Compound; Symmetry; Case; Method; Remark; Result
monoclinic ZrO2; P21/c; Cu on Zr's site, in the growth that favours it most, with chemical potentials relative to the elements of -0.47 eV for Cu and -9.04 eV for Zr; r2SCAN with HSE06 band edges; not checked against measurements; "E_form at the VBM (q = -3) 10.41 eV; defect formation energy E^f for a mid-gap Fermi level 1.23 eV"
ZnTe; -; S-for-Te substitution, under the most favourable growth conditions for the dopant, Δμ_S = -0.88 eV and Δμ_Te = 0 eV relative to the elemental phases; r2SCAN+rVV10 with HSE06 band edges; "the defect may not keep this charge in a larger cell; not checked against measurements"; E_form at the VBM (q = -1) 3.24 eV
hexagonal BN; -; P-for-B substitution, under the most favourable growth conditions for the dopant, Δμ_P = 0 eV and Δμ_B = -1.77 eV relative to the elemental phases; r2SCAN+rVV10 with HSE06 band edges; not checked against measurements; "E_form at the VBM (q = +1) 0.28 eV; E_form at the VBM (q = 0) 1.96 eV; defect formation energy E^f for a mid-gap Fermi level 1.96 eV"
alpha-As2Se3; -; Ta in an interstitial position, growth conditions chosen to minimise the dopant's formation energy, Ta chemical potential -2.36 eV referenced to the element; r2SCAN+rVV10 with HSE06 band edges; "a lower state may be missing; not checked against measurements"; "E_form at the VBM (q = +3) 1.19 eV; E_form at the VBM (q = +2) 1.83 eV; E_form at the VBM (q = +1) 1.68 eV; E_form at the VBM (q = 0) 2.85 eV; E_form at the VBM (q = -1) 3.93 eV; E_form at the VBM (q = -2) 5.86 eV"
C; Fd-3m, no. 227; substitutional B impurity, under the most favourable growth conditions for the dopant, Δμ_B = -0.19 eV and Δμ_C = 0.12 eV relative to the elemental phases; r2SCAN with HSE06 band edges; not checked against measurements; "E_form at the VBM (q = 0) 2.02 eV; E_form at the VBM (q = -1) 2.30 eV; defect formation energy E^f for a mid-gap Fermi level -0.35 eV"
wurtzite ZnO; P63mc; interstitial F, in the growth that favours it most, with chemical potentials relative to the elements of -2.81 eV for F; r2SCAN with HSE06 band edges; "a lower state may be missing; not checked against measurements"; "E_form at the VBM (q = +1) 3.34 eV; E_form at the VBM (q = -1) 3.90 eV; defect formation energy E^f for a mid-gap Fermi level 2.63 eV"
Al7ScN8; Cm, no. 8; Fe-for-Al substitution, alloy with ordered site occupancy, 2a crystallographic site with 4 adjacent nitrogen atoms, 1.91 Å away on average, μi set to the energy per atom of each pure element; HSE06; "a hybrid suits this metal reservoir poorly; not checked against measurements"; E_form at the VBM (q = -2) 11.29 eV
2H-MoSe2; -; Zn-for-Mo substitution, under the most favourable growth conditions for the dopant, Δμ_Zn = -1.66 eV and Δμ_Mo = -2.27 eV relative to the elemental phases; r2SCAN+rVV10 with HSE06 band edges; "a lower state may be missing; not checked against measurements"; E_form at the VBM (q = -3) 6.63 eV
AlIn3As4; P-43m, no. 215; Fe-for-Al substitution, atomically ordered alloy, growth limit most favourable to defect formation, iron and aluminum chemical potentials of -0.02 and -0.97 eV, respectively, measured from the elements; r2SCAN+rVV10 with HSE06 band edges; "not converged with the cell's size; not checked against measurements"; E_form at the VBM (q = +1) 1.20 eV
4H-SiC; P63mc; La on C's site, on the 2b site with 4 Si neighbours at a mean 1.88 Å, in the growth that favours it most, with chemical potentials relative to the elements of -1.03 eV for La and -0.01 eV for C; r2SCAN with HSE06 band edges; "not converged with the cell's size; an unsure finite-size correction; not checked against measurements"; "E_form at the VBM (q = +4) 7.92 eV; E_form at the VBM (q = +3) 8.42 eV"
rhombohedral YOF; R-3m, no. 166; B-for-F substitution, under the most favourable growth conditions for the dopant, Δμ_B = -0.64 eV and Δμ_F = -5.94 eV relative to the elemental phases; r2SCAN with HSE06 band edges; not checked against measurements; "E_form at the VBM (q = +3) -7.32 eV; E_form at the VBM (q = +2) -3.61 eV; E_form at the VBM (q = +1) 0.65 eV; E_form at the VBM (q = 0) 5.33 eV; E_form at the VBM (q = -1) 10.75 eV; E_form at the VBM (q = -2) 15.56 eV"
rutile SnO2; P42/mnm, no. 136; W-for-Sn substitution, under the most favourable growth conditions for the dopant, Δμ_W = -0.93 eV and Δμ_Sn = 0 eV relative to the elemental phases; r2SCAN with HSE06 band edges; not checked against measurements; "E_form at the VBM (q = +2) -4.79 eV; defect formation energy E^f for a mid-gap Fermi level -1.94 eV"
Al7GaN8; Cm, no. 8; Ta in an interstitial position, chemically ordered alloy, elemental reservoirs (Δμi = 0 for all species); HSE06; "a lower state may be missing; not converged with the cell's size; a hybrid suits this metal reservoir poorly; not checked against measurements"; "E_form at the VBM (q = 0) 10.88 eV; E_form at the VBM (q = -1) 14.76 eV"
Si2CN4; Aea2, no. 41; As in an interstitial position, each chemical potential set to the energy per atom of the pure element; HSE06; "a lower state may be missing; not checked against measurements"; "E_form at the VBM (q = -1) 6.86 eV; E_form at the VBM (q = -2) 11.27 eV; E_form at the VBM (q = -3) 16.30 eV"
2H-MoS2; P63/mmc; Al on Mo's site, in the growth that favours it most, with chemical potentials relative to the elements of -3.15 eV for Al and -2.97 eV for Mo; r2SCAN+rVV10 with HSE06 band edges; "the defect may not keep this charge in a larger cell; not checked against measurements"; E_form at the VBM (q = +1) 3.63 eV
GaSb; -; Cr in an interstitial position, growth conditions chosen to minimise the dopant's formation energy, Cr chemical potential -0.08 eV referenced to the element; r2SCAN+rVV10 with HSE06 band edges; "an unsure finite-size correction; a lower state may be missing; the defect may not keep this charge in a larger cell; not checked against measurements"; E_form at the VBM (q = +2) 1.48 eV
anatase TiO2; -; Ag-for-Ti substitution, each chemical potential set to the energy per atom of the pure element; HSE06; "a hybrid suits this metal reservoir poorly; not checked against measurements"; E_form at the VBM (q = -3) 18.72 eV
zincblende GeSi; -; S-for-Ge substitution, under the most favourable growth conditions for the dopant, Δμ_S = -1.14 eV and Δμ_Ge = 0 eV relative to the elemental phases; r2SCAN with HSE06 band edges; not checked against measurements; "E_form at the VBM (q = +2) 1.89 eV; E_form at the VBM (q = +1) 2.21 eV; E_form at the VBM (q = 0) 2.95 eV; defect formation energy E^f for a mid-gap Fermi level 2.76 eV"
rutile GeO2; P42/mnm, no. 136; Cr in an interstitial position, growth conditions chosen to minimise the dopant's formation energy, Cr chemical potential -2.05 eV referenced to the element; r2SCAN with HSE06 band edges; "a lower state may be missing; not checked against measurements"; E_form at the VBM (q = +2) -0.69 eV
YAl3N4; Cm; B on Al's site, an ordered alloy, on the 2a site with 4 N neighbours at a mean 1.92 Å, in the growth that favours it most, with chemical potentials relative to the elements of -0.43 eV for B and -0.94 eV for Al; r2SCAN with HSE06 band edges; "the host itself is unstable; the chemical potentials are unsure; an unsure finite-size correction; not checked against measurements"; E_form at the VBM (q = +4) -0.82 eV
wurtzite CdS; P63mc; Ta on Cd's site, in the growth that favours it most, with chemical potentials relative to the elements of -0.75 eV for Ta and 0 eV for Cd; r2SCAN+rVV10 with HSE06 band edges; not checked against measurements; "E_form at the VBM (q = +2) -0.82 eV; E_form at the VBM (q = +1) 0.64 eV; defect formation energy E^f for a mid-gap Fermi level 1.40 eV"
o-HfO2; Pca21, no. 29; Mo-for-Hf substitution, under the most favourable growth conditions for the dopant, Δμ_Mo = 0 eV and Δμ_Hf = -5.01 eV relative to the elemental phases; r2SCAN with HSE06 band edges; not checked against measurements; "E_form at the VBM (q = -4) 20.59 eV; defect formation energy E^f for a mid-gap Fermi level 0.81 eV"
ceria (CeO2); Fm-3m; W on Ce's site, in the growth that favours it most, with chemical potentials relative to the elements of -0.29 eV for W and -4.6 eV for Ce; r2SCAN with HSE06 band edges; not checked against measurements; "E_form at the VBM (q = +2) -4.60 eV; defect formation energy E^f for a mid-gap Fermi level -0.97 eV"
tetragonal perovskite TiBaO3; -; Cl in an interstitial position, growth conditions chosen to minimise the dopant's formation energy, Cl chemical potential -1.52 eV referenced to the element; r2SCAN with HSE06 band edges; "the perfect host is probably unstable at 0 K; a lower state may be missing; not checked against measurements"; E_form at the VBM (q = 0) 6.49 eV
yttrium aluminum garnet (Al5Y3O12); -; As-for-O substitution, under the most favourable growth conditions for the dopant, Δμ_As = 0 eV and Δμ_O = -4.3 eV relative to the elemental phases; r2SCAN with HSE06 band edges; "an unsure finite-size correction; not checked against measurements"; "E_form at the VBM (q = +5) -8.23 eV; E_form at the VBM (q = +4) -6.11 eV; E_form at the VBM (q = +3) -3.77 eV"
β-Si3N4; P63/m; C on Si's site, in the growth that favours it most, with chemical potentials relative to the elements of 0 eV for C and -1.6 eV for Si; r2SCAN with HSE06 band edges; not checked against measurements; "E_form at the VBM (q = 0) 4.37 eV; E_form at the VBM (q = -1) 8.59 eV; E_form at the VBM (q = -2) 12.96 eV; defect formation energy E^f for a mid-gap Fermi level 4.37 eV"
cuprite Cu2O; -; Hf-for-Cu substitution, under the most favourable growth conditions for the dopant, Δμ_Hf = -8.27 eV and Δμ_Cu = 0 eV relative to the elemental phases; r2SCAN with HSE06 band edges; "an unsure finite-size correction; not checked against measurements"; E_form at the VBM (q = +3) 3.99 eV
WO3; P21/c, no. 14; C-for-O substitution, Wyckoff 4e, CN = 2 (W), ⟨d⟩ = 1.97 Å, best-case growth for incorporation, μ − μ(element) = 0 eV for C and -2.3 eV for O; r2SCAN with HSE06 band edges; "not converged with the cell's size; a lower state may be missing; not checked against measurements"; E_form at the VBM (q = +5) -11.19 eV
alpha-Ga2O3; R-3c, no. 167; Na-for-Ga substitution, each chemical potential set to the energy per atom of the pure element; HSE06; not checked against measurements; "E_form at the VBM (q = -1) 7.15 eV; E_form at the VBM (q = -2) 8.42 eV"
wurtzite AlN; P63mc; Y on Al's site, in the growth that favours it most, with chemical potentials relative to the elements of -1.03 eV for Y and -0.37 eV for Al; r2SCAN with HSE06 band edges + a polaron self-interaction correction; "not converged with the cell's size; not checked against measurements"; E_form at the VBM (q = +1) 1.67 eV
tausonite (TiSrO3); -; Ta-for-Ti substitution, under the most favourable growth conditions for the dopant, Δμ_Ta = 0 eV and Δμ_Ti = -0.94 eV relative to the elemental phases; r2SCAN with HSE06 band edges + a hydrogenic model with r2SCAN's band mass; not checked against measurements; E_form at the VBM (q = 0) -0.04 eV
GeAsSe; Pnna, no. 52; N in an interstitial position, growth conditions chosen to minimise the dopant's formation energy, N chemical potential -1.03 eV referenced to the element; r2SCAN+rVV10 with HSE06 band edges; "a lower state may be missing; not checked against measurements"; "E_form at the VBM (q = +3) 2.16 eV; E_form at the VBM (q = +1) 2.15 eV; E_form at the VBM (q = 0) 2.78 eV; E_form at the VBM (q = -1) 4.25 eV; E_form at the VBM (q = -3) 9.05 eV; defect formation energy E^f for a mid-gap Fermi level 2.78 eV"